[r²SCAN+rVV10] V_O near the interfaces of SiO2 on the two polar faces of 4H-SiC, 3.5 Å into the amorphous SiO2 from interface 1, the Si face, (0001), of 4H-SiC against SiO2, total charge 0, reaction: Si-Si + a free H atom → Si• + H-Si, or a bridge of H (remark: one path at one site in one model; the start is hardly a minimum; the reactants have a lower arrangement; the products have a lower arrangement; not checked against measurements): energy difference between final and initial states, E_f − Ei = -1.99 eV
[PBEsol on HSE06 geometries] monoclinic hafnium oxide in P2_1/c, #14, hafnium-site aluminum complexed with hafnium-site niobium, charge -1, spin 1/2, about C1 symmetry, nucleus: Hf with 7 O at 2.04 to 2.26 Å, 3.47 Å from the atom with the most spin: atomic spin population (Voronoi partitioning) = 0.009 electrons
[PBEsol] α-cristobalite SiO2(101) with 4.9 single silanols per nm², band of the O-H stretch of weakly hydrogen-bonded OH bonded to Si (one mode per cell) at the reacting site before the step O-SiH2I* + H2O → O-SiH2(OH)* + HI (earlier: SiH2I2 binds at O-H and loses I as HI), 1.6 nm² cell: ⟨d⟩ of the stretching bonds = 0.982 Å
[HISS] amorphous gallium zinc oxide (1:1 Ga:Zn) with one O replaced by Cl, EF at the CBM, chemical potentials referenced to ½Cl2 and ½O2 (remark: a learned potential made the glass; not checked against measurements; some of its traps are shallow in r2SCAN, and may ionise in a larger cell): σ(E_f) over sites, q = -1 = 0.44 eV
[optB88-vdW//rev-vdW-DF2] the reaction CH3CH(CH3)OH* → CH3CH(CH2)OH* + H* on Ir(111) precovered with 7.8 CO per nm², 1.03 nm² cell (remark: the same calculation in rev-vdW-DF2 missed its lab check on clean surfaces' barriers; the layer rearranges into a higher form than its reference, and a lower one may exist): activation energy (Ea) relative to the adsorbed reactant state = 1.16 eV, energy of the activated complex relative to the reactant in the gas phase = 0.54 eV, transition-state energy relative to that on the clean surface, both referenced to the gas phase = 0.67 eV
[HSE06+D3(BJ)//r²SCAN+rVV10] 4-atom Sn nanocluster on the Si(100)-(2×1) surface whose dimer atoms are each terminated by one H, lowest-energy structure found, unreacted with the surface (remark: the same calculation in r2SCAN+rVV10 missed its lab check; the intact adatom is only metastable; rests on an intact structure that is metastable against reacting with the surface): per-atom dissociation energy of the supported cluster into isolated adatoms = 1.31 eV
[HSE06] beta-silicon nitride in P6_3/m, #176, rhodium interstitial, charge +2, spin 1/2, about Ci symmetry, nucleus: Si with 4 N at 1.70 to 1.78 Å, 2.81 Å from the atom with the most spin, mean of 2 alike (remark: the isotropic part lacks core polarization): smallest-magnitude principal value of the ²⁹Si hyperfine tensor = 0.36 MHz, ²⁹Si principal hyperfine coupling constant (intermediate in magnitude) = 0.51 MHz, largest-magnitude principal component of A(²⁹Si) = -1.72 MHz
[r²SCAN+rVV10] (0001) surface of α-Al2O3, hydroxylated with 15.3 bridging OH per nm², reaction O-InMe2* + H2O → O-InMe(OH)* + CH4 (co-reactant's ligand exchange; following O-H* + InMe3 → O-InMe2* + CH4; the grafted In is bonded to one O and one OH of the surface), simulation box cross-sectional area: 1.37 nm2: TS bond length of the new H-C bond = 1.43 Å, TS bond length of the new In-O bond = 2.34 Å, saddle-point distance R(O···H) of the bond broken in the reaction = 1.23 Å, saddle-point distance R(In···C) of the bond broken in the reaction = 2.47 Å, imaginary wavenumber of the transition state (lower limit) = 1183 cm⁻¹
[r²SCAN] amorphous InGaZnO4 (cooled at 3 K/ps), In atom (bonded to 6 O; 3.91 Å from the defect) at an O vacancy holding one H (charge +1; as H on metal; the missing O was bonded to 1 In, 1 Ga and 1 Zn; nearest metals Zn at 1.8 Å, In at 2.0 Å, Ga at 2.5 Å, Ga at 3.3 Å and In at 3.7 Å) (remark: not checked against measurements; a learned potential made the glass; without the cell's charged background, about 0.2 eV higher per unit of positive charge; with the core hole its sign may differ): In 1s XPS binding energy shift (initial-state approximation) referenced to the mean of all In sites in the defect-free film = -0.15 eV, defect-induced initial-state shift in the In 1s binding energy of the same atom = 0.00 eV
[RPBE//rev-vdW-DF2] reaction Ru(tmm)(CO)3* → Ru(tmm)(CO)2* + CO* on Ru(10-15) precovered with 8.9 O per nm², 1.69 nm² cell, tmm: trimethylenemethane (remark: the layer has a lower arrangement that the search missed; the barrier may be far too high, as the path may not begin at the reactant's lowest pose; the layer rearranges into a higher form than its reference, and a lower one may exist; the search may have missed a lower arrangement of the layer; the clean surface's value is doubtful): transition-state energy relative to that on the clean surface, both referenced to the gas phase = 2.37 eV
[HSE06] bixbyite indium oxide in Ia-3, #206, indium-site germanium complexed with indium-site zinc, charge +1, spin 1/2, on the In site with 6 O at a mean 2.18 Å and the In site with 6 O at a mean 2.19 Å, about C1 symmetry, nucleus: In with 6 O at 2.14 to 2.26 Å, 4.71 Å from the atom with the most spin (remark: a lower, rearranged state exists; the isotropic part lacks core polarization): A(¹¹⁵In) principal value (smallest in magnitude) = -94.4 MHz, intermediate-magnitude principal value of the ¹¹⁵In hyperfine tensor = -103 MHz, largest-magnitude principal value of the ¹¹⁵In hyperfine tensor = -104 MHz
[HISS] C_O with added H near the a-Al2O3/a-InGa3Zn2O8 interface, 1.0 angstroms inside the InGa3Zn2O8 (amorphous) from interface 1 (remark: one site in one model; a metastable level in HSE06; includes a wider rearrangement of the stack; the same calculation in HSE06 missed its lab check): defect level (0/-1) above EV of a-InGa3Zn2O8 = 2.73 eV
[PBEsol] pristine Mo(110) slab, band of the bend of CH bonded to two C and N (mixed with the rock of CH3 bonded to C; C-C stretch of CH3 bonded to C; the lower in wavenumber of 2 such; 2 modes per cell) at the reacting site after the step SiH3(NiPr2) → SiH3* + NiPr2*, computational cell 1.1 nm² in area (remark: such values missed their lab check in r2SCAN+rVV10; the product may have lower forms): intensity-weighted average harmonic wavenumber = 1172 cm⁻¹
[r²SCAN] Ni substituting for Cu at the (112)[1-10] symmetric tilt grain boundary in θ-CuAl2, substituting on the most open Cu site, one solute atom per 0.83 nm² (remark: not checked against measurements): segregation energy E_seg (zero: solute substituting in bulk CuAl2, negative: bound) = 0.10 eV
[DD-PBE0 on HSE06 geometries] monoclinic ZrO2 in P21/c, Hf on Zr's site next to N on O's site, charge 0, spin 1/2, on the O site with 3 Zr at a mean 2.09 Å, about C1 symmetry, nucleus: O with 3 Zr at 2.04 to 2.17 Å, 2.79 Å from the atom with the most spin (remark: this charge is never the stable one; the sign means little, as η is near 1): ¹⁷O NQCC = -0.80 MHz